Simulation summary

transition-state theory on HSE06-D3(BJ)//r²SCAN+rVV10 run on α-cristobalite SiO2(101) with 4.9 single silanols per nm², reaction O-[C3H9Si]* + MoO2Cl2 → O-MoOCl2(O[C3H9Si])* at a full inhibitor layer of (dimethylamino)trimethylsilane (bound by SiMe3(NMe2) + H* → SiC3H9* + C2H7N; 2.5 per nm²), less one molecule per cell,, 1.63 nm² cell, gas at 10 Pa (remark: not checked against measurements; the product can fall back, so it assumes a further step that takes 1 s; with estimated vibrations) finished: lg(r_net / s⁻¹) per site, competing pathways excluded, T = 250 °C = -15.2, lg(r_net / s⁻¹) per site, competing pathways excluded, T = 400 °C = -12.0, lg(r_net / s⁻¹) per site, competing pathways excluded, T = 550 °C = -10.7
r²SCAN run on Ta segregated at the Σ9 (221)[1-10] symmetric tilt grain boundary in fcc Cu, area per solute atom of 0.77 nm² (remark: this method missed its lab check) finished: E_seg,min (from a bulk Cu substitutional site, negative if bound) = -0.31 eV
ωB97X-D3(BJ) run on the gas-phase reaction MoCl5 + Si(O)(OSiH3)2 → Mo(OSiCl(OSiH3)2)Cl4, second reactant: a molecular model of a silanone, which is an Si=O; surface modeled: silica finished: molybdenum–chlorine distance across the broken bond in the product = 4.67 Å, MBO of the broken Mo–Cl bond in the product = 0.00, d(Mo–O) of the new bond in the product = 1.77 Å, Mo–O Mayer bond order in the product (new bond) = 1.13, d(Si–Cl) of the new bond in the product = 2.01 Å, Si–Cl Mayer bond order in the product (new bond) = 1.30
PBEsol ΔSCF on r²SCAN+rVV10 geometries run on bare Al(111), Si atom (in C2H6Si; bonded to 2 C, and to 2 Al of the surface) of the adsorbed product of the step SiMe3* → SiMe2* + Me* (earlier: SiMe3(NMe2) dissociates at its bond to NMe2), coverage 0.91 per nm² (remark: its lab check passed, but had no case like this; the product may have lower forms) finished: Si 2p3/2 BE (vs. EF, one-point calibration to experiment) = 99.30 eV
HSE06 + Boltzmann transport with a constant mean free path run on OTi2Zr (Cmmm), geometry optimized at the r²SCAN level, axis convention c < a < b (remark: not checked against measurements) finished: transverse orbital magnetoresistance Δρ/ρ at Bλ = 100 T nm (averaged over three axes) = 1.2 %, transverse orbital magnetoresistance Δρ/ρ at Bλ = 1000 T nm (averaged over three axes) = 32 %, orbital Δρ/ρ (B ∥ I, three-axis average, Bℓ = 100 T nm) = 0.49 %, orbital Δρ/ρ (B ∥ I, three-axis average, Bℓ = 1000 T nm) = 15 %
r²SCAN+rVV10 on rescaled rev-vdW-DF2 geometries run on Ta_Si defect in the first atomic layer of Si-terminated t-WSi2(112) (remark: the same calculation in rev-vdW-DF2 missed its lab check on pure metals) finished: Ta-for-Si substitution energy vs. solid tantalum and silicon = 1.34 eV, energy of segregation from the corresponding site 4.4 Å deep to this site (negative if favorable) = -0.29 eV
r²SCAN run on PtSiY (Pnma), geometry optimized at the r²SCAN level, axis convention b < a < c finished: ρλ along the a axis at constant λ = 23.4 ×10⁻¹⁶ Ω m², ρ₀λ product along b (constant mean free path approximation) = 10.8 ×10⁻¹⁶ Ω m², ρ₀λ product along c (constant mean free path approximation) = 21.9 ×10⁻¹⁶ Ω m², resistivity-mean free path product ρλ in the constant-λ approximation (from the orientationally averaged conductivity) = 16.6 ×10⁻¹⁶ Ω m²
DD-RSH-CAM run on GaAl7N8 (Cm), W on Ga's site, an ordered alloy (remark: spin-orbit coupling matters here, and is left out; less sure for a partly filled d or f shell) finished: ε(+3/+2) − Ev = 2.06 eV, Ec − ε(+3/+2) = 3.92 eV, ε(+2/+1) − Ev = 2.63 eV, Ec − ε(+2/+1) = 3.36 eV, ε(+1/0) − Ev = 4.55 eV, Ec − ε(+1/0) = 1.44 eV
r²SCAN+rVV10 run on HfF4 adsorbed on TiN(111), with a full layer of O in the places of the next N, and H on one O in three, coverage 1.08 per nm², intact (remark: an idealized termination) finished: net Bader charge of the adsorbate = -0.05 e, ΔΦ = 1.67 eV
ωB97X-D3(BJ) run on the gas-phase abstraction Ir(EtCp)(chd) + OH → Ir(cyclo[C(CH2CH2)CHCHCHCH])(chd) + H2O, chd: 1,3-cyclohexadiene finished: Ir Hirshfeld charge (first product) = 0.15 e, interatomic distance R(O-H) of the newly created bond in the second product = 0.96 Å, MBO(O–H) for the new bond in the second product = 1.00, Hirshfeld charge of the oxygen atom in the second product = -0.33 e
r²SCAN run on amorphous InGaZnO4 cooled from the melt at 3 K/ps, In atom (bonded to 6 O at 2.09 to 2.22 Å), undefected host, quenched structure no. 8 (remark: such values missed their lab check, which had only other elements; a learned potential made the glass) finished: ¹¹⁵In quadrupole coupling C_Q (eQV_zz/h) = -156 MHz, EFG tensor asymmetry = 0.85
dielectric-dependent range-separated hybrid r²SCAN run on Se_Zr defect in a free-standing 1T-ZrSe2 monolayer (remark: the defect holds the carrier little better than the perfect sheet does; such values missed their lab check) finished: ε(+2/0) − Ev = -0.09 eV, Ec − ε(+2/0) = 1.91 eV, Fermi-level position of the +2/0 charge-state transition, with the vacuum level as zero = -6.58 eV
a mean-field microkinetic model on RPBE//rev-vdW-DF2 (worse than guessing on published processes) run on thermal ALD of NbSi2 on Si-terminated NbSi2(10-12) from NbF5, then SiH4, then H2, doses: 10 Pa for 2 s then 100 Pa for 10 s then 100 Pa for 10 s, with 5 s purges (remark: this model missed its lab check; saturation is unsure, as dense layers rebuild the surface; no growth of NbSi2; that may be false, as this functional puts deposition too far uphill) finished: net Nb GPC at 400 °C = 0.00 atoms/nm², net Si GPC at 400 °C = 0.00 atoms/nm²
ωB97M-V//PBE0-D3(BJ) run on the gas-phase reaction Ir(EtCp)(C2H4)2 → Ir(EtCp)(C2H4) + C2H4 (remark: not checked against measurements) finished: ΔH_diss(298 K) of the bond = 198.1 kJ mol⁻¹, Gibbs free energy of reaction at 298 K and 1 bar = 147 kJ mol⁻¹, Gibbs free energy of reaction at 500 K and 1 bar = 112 kJ mol⁻¹, Gibbs free energy of reaction at 700 K and 1 bar = 78 kJ mol⁻¹
r²SCAN-D4/SMD//B3LYP-D4 run on rupture of the Si–O linkage of SiF3-OSi(OH)3 (a molecular model of SiO2) on attack by HF together with HCl in water, with 3 extra water molecules treated explicitly, 1 mol L⁻¹ preassembled etchant, via an associative pathway (remark: this method missed its lab check) finished: ΔG of the reactant complex vs. separated reactants (25 °C) = 7.7 kJ mol⁻¹, Gibbs energy of activation for TS1 measured from the separated reactants (Si-F formation and H transfer, 25 °C) = 22.9 kJ mol⁻¹, ΔG(INT1, adduct) at 25 °C relative to separated reactants = 6.9 kJ mol⁻¹, G(TS2) − G(separated reactants) for the Si–O bond-forming and H-transfer step at 25 °C = 26.7 kJ mol⁻¹, relative free energy at 25 °C of the adduct formed as the second intermediate, with the sum of the isolated reactants set to zero = 24.4 kJ mol⁻¹, relative Gibbs energy of intermediate 3 (adduct, 25 °C, separated reactants = 0) = 17.4 kJ mol⁻¹
HSE06 run on substitutional Al_Si in the a-SiO2-based stack between Ru(0001) electrodes, O excess 1.1 nm⁻², in a-SiO2, 5.0 Å from the outermost atomic plane of the electrode at interface 1, coordinated by 4 O, 10.5×10¹³ cm⁻² (remark: one site in one model; includes another atom's leaving its site; includes a wider rearrangement of the stack; run without spin; a hybrid's energy for a metal is a doubtful reference; not checked against measurements) finished: formation energy at the electrode's Fermi level (against fcc Al and Si) = -0.26 eV
r²SCAN ΔSCF on r²SCAN+rVV10 geometries run on Si(111), with one H on each top Si atom, O atom (in C2H5O2; bonded to C, and to Si of the surface) of reacted acetic acid (turned into C2H5O2 (with H from the slab, on Si)), coverage 0.87 per nm² (remark: not checked against measurements; other products may be lower) finished: ΔEB(O 1s) relative to C-bonded O in AcOH gas = -1.78 eV, ΔBE_initial(O 1s) vs. O bonded to C in AcOH(g) = 0.72 eV, screening term in ΔEB(O 1s) relative to C-bound O in AcOH(g) = -2.50 eV
PBEsol on HSE06 geometries run on 4H-silicon carbide, defect pair of interstitial hydrogen and interstitial hydrogen (H_{i}–H_{i}), 4H polytype, charge -1, spin 1/2, about C1 symmetry, nucleus: Si with 4 C at 1.88 to 1.89 Å, 3.95 Å from the atom with the most spin (remark: this charge is never the stable one; the isotropic part lacks core polarization) finished: ²⁹Si isotropic hf coupling (Axx + Ayy + Azz)/3 = -26.9 MHz, axial component b of the ²⁹Si hyperfine tensor (A∥ = a + 2b) = -3.41 MHz
rev-vdW-DF2 on r²SCAN+rVV10 geometries run on amorphous Si36N22C28H54 (SiCN:H, [H] = 39 at.%), one Xe atom, lowest-energy site in one cell, centered 2.06 Å from the nearest atom of the pristine glass, shortest contact Xe–H 2.90 Å (remark: not checked against measurements; the glass is a bond-switching model) finished: insertion energy (from the gas phase, negative when bound) = -0.04 eV
ωB97M-V//r²SCAN+rVV10 run on NO/m-HfO2(-111) adsorption system, fluorinated surface with 18.3 fluorine atoms/nm², adsorbed without dissociation, 0.76/nm² (remark: not checked against measurements; the surface is metastable, as it has a lower form) finished: adsorption energy E_ads (negative = exothermic) = -0.39 eV
ωB97M-V//ωB97X-D3(BJ) run on gas-phase dissociative ionization e⁻ + SiCl3(Me-amd) → SiCl3 + Me-amd⁺ (rearranged) + 2 e⁻, Me-amd: N,N'-dimethylacetamidinato (remark: not checked against measurements) finished: thermodynamic threshold (T = 0 K) = 12.59 eV
scalar-relativistic PBE0 run on pair of neutral Li and Pd atoms in vacuum, zero of energy at infinitely separated atoms, lowest electronic state obtained (remark: not checked against measurements) finished: energy relative to the separated atoms at R = 1.4 Å = 2.709 eV, energy relative to the separated atoms at R = 1.5 Å = 1.266 eV, energy relative to the separated atoms at R = 1.6 Å = 0.294 eV, energy relative to the separated atoms at R = 1.8 Å = -0.814 eV
HSE06 ΔSCF on r²SCAN+rVV10 geometries run on fluorinated α-Al2O3(1-102), with 8.2 terminal F and 8.2 bridging F per nm², surface Al atom (bonded to 3 F and 3 O; 1.6 Å below the surface's top heavy atom; one of 10 alike) (remark: its lab check passed, but had no case like this; the surface is metastable, as it has a lower form; its calibration, in a metal, may not carry over) finished: vacuum-referenced Al 2p3/2 core-level binding energy calibrated against one experimental peak = 84.60 eV
r²SCAN + T-matrix and Boltzmann transport run on wurtzite GaN (P63mc), Si on Ga's site, charge +1, no free-carrier scattering, 1e20 defects/cm³, averaged over directions (remark: this method missed its lab check on dopants that give free carriers; the defect's scattering is probably a little low) finished: lattice thermal conductivity at 300 K with a boundary scattering length of 20 nm = 17.6 W m⁻¹ K⁻¹, lattice thermal conductivity at 300 K with a boundary scattering length of 100 nm = 42.2 W m⁻¹ K⁻¹, lattice thermal conductivity at 300 K with a boundary scattering length of 1000 nm = 90.4 W m⁻¹ K⁻¹